Simulation summary

We ran PBEsol on ordered In0.75Al0.25P [R3m] (+2% biaxial (0001) strain at constant perpendicular cell length) and found that its lowest optical phonon at the zone centre (negative if imaginary) is 46.53 cm⁻¹.

We ran MACE-MPA-0 (machine-learned potential) on ZrSn3S6Se2 [Cm] and found that its lowest optical phonon at the zone centre (negative if imaginary) is 49.32 cm⁻¹.

We ran PBE+D3(BJ) on WMoSe4 [Pmmn] and found that its lowest optical phonon at the zone centre (negative if imaginary) is 27.95 cm⁻¹.

When AuSrSi3 [I4mm] (+2.25% biaxial (001) strain at constant perpendicular cell length) is calculated with PET-OMAD-S (machine-learned potential), the lowest optical phonon at the zone centre (negative if imaginary) is 90.25 cm⁻¹.